{"formula": "amorphous In-Ga-Zn oxide (In:Ga:Zn = 2:1:1)", "case": "In atom (bonded to 5 O; 2.03 Å from the defect) at an O vacancy (charge +2; the missing O was bonded to 1 In, 1 Ga and 2 Zn; nearest metals Zn at 1.9 Å, Ga at 2.0 Å, In at 2.0 Å, Zn at 2.7 Å and Zn at 3.7 Å)", "xc": "HSE06 on r2SCAN geometries", "remark": "such values missed their lab check, which had only other elements; a learned potential made the glass; includes a lasting rearrangement of the glass", "¹¹⁵In quadrupole coupling C_Q (eQV_zz/h) [MHz]": 234}
{"formula": "amorphous In-Ga-O with In:Ga = 3:1", "case": "In atom (bonded to 6 O; 3.46 Å from the defect) at interstitial H (charge -1; as a hydroxyl; nearest metals In at 2.6 Å, In at 2.6 Å, In at 3.2 Å, Ga at 3.2 Å and In at 3.3 Å)", "xc": "HSE06 on r2SCAN geometries", "remark": "such values missed their lab check, which had only other elements; a learned potential made the glass; it may ionize in a larger cell; metals trap two of the electrons, and in HSE06 such forms are almost never as stable as charge +1", "¹¹⁵In quadrupole coupling C_Q (eQV_zz/h) [MHz]": -204}
{"formula": "amorphous In-Ga-Zn oxide (In:Ga:Zn = 4:2:3)", "case": "In atom (bonded to 6 O; 3.21 Å from the defect) at interstitial H (charge -1; as H on metal; nearest metals Zn at 1.7 Å, In at 2.0 Å, Zn at 2.4 Å, Ga at 3.2 Å and In at 3.2 Å)", "xc": "r2SCAN meta-GGA", "remark": "such values missed their lab check, which had only other elements; a learned potential made the glass; usually not the lowest form at this charge", "¹¹⁵In quadrupole coupling C_Q (eQV_zz/h) [MHz]": -155, "quadrupolar asymmetry": 0.57}
{"formula": "low-density amorphous InGaZnO4 (4.75 g/cm³)", "case": "In atom (bonded to 5 O; 3.96 Å from the defect) at an O vacancy holding one H (charge +1; as H on metal; the missing O was bonded to 1 In, 1 Ga and 1 Zn; nearest metals Zn at 1.8 Å, Ga at 2.2 Å, In at 2.2 Å, Ga at 3.2 Å and Zn at 3.7 Å)", "xc": "LAK on r2SCAN geometries", "remark": "such values missed their lab check, which had only other elements; a learned potential made the glass", "¹¹⁵In quadrupole coupling C_Q (eQV_zz/h) [MHz]": 356}
{"formula": "amorphous 2:1:2 indium-gallium-zinc oxide", "case": "In atom (bonded to 5 O; 3.25 Å from the defect) at an O vacancy (charge 0; the missing O was bonded to 3 In; nearest metals In at 1.8 Å, In at 1.9 Å, In at 2.5 Å, In at 3.2 Å and Zn at 3.5 Å)", "xc": "HSE06 on r2SCAN geometries", "remark": "such values missed their lab check, which had only other elements; a learned potential made the glass", "¹¹⁵In quadrupole coupling C_Q (eQV_zz/h) [MHz]": 188}
{"formula": "amorphous 2:2:1 indium-gallium-zinc oxide", "case": "In atom (bonded to 6 O; 3.34 Å from the defect) at interstitial H (charge +1; as a hydroxyl; nearest metals Zn at 2.5 Å, Zn at 2.6 Å, Ga at 2.7 Å, In at 2.7 Å and In at 2.9 Å)", "xc": "HSE06 on r2SCAN geometries", "remark": "such values missed their lab check, which had only other elements; a learned potential made the glass", "¹¹⁵In quadrupole coupling C_Q (eQV_zz/h) [MHz]": 120}
{"formula": "amorphous In-Zn-O with In:Zn = 1:2", "case": "In atom (bonded to 5 O at 2.05 to 2.23 Å), pristine, quenched model 1", "xc": "r2SCAN meta-GGA", "remark": "such values missed their lab check, which had only other elements; a learned potential made the glass", "¹¹⁵In quadrupole coupling C_Q (eQV_zz/h) [MHz]": 116, "quadrupolar asymmetry": 0.14}
{"formula": "amorphous 10:1:1 indium-gallium-zinc oxide", "case": "In atom (with a share of the trapped electrons; neighbours O at 2.10, 2.15 and 2.15 Å; nearest metal In at 2.74 Å; 2.76 Å from the defect) at interstitial H (charge -1; as a hydroxyl; nearest metals In at 2.6 Å, Zn at 2.6 Å, In at 2.7 Å, In at 2.8 Å and Zn at 2.9 Å)", "xc": "LAK on r2SCAN geometries", "remark": "such values missed their lab check, which had only other elements; a learned potential made the glass; it may ionize in a larger cell; metals trap two of the electrons, and in HSE06 such forms are almost never as stable as charge +1", "¹¹⁵In quadrupole coupling C_Q (eQV_zz/h) [MHz]": 277, "quadrupolar asymmetry": 0.71}